Calculated properties

thorium oxycarbonate (Pmm2) / HSE06 / theoretical lowest direct bandgap: 5.73 eV
BiCl4Sb (P1) / r2SCAN+rVV10 / V/N: 28 Å^3/atom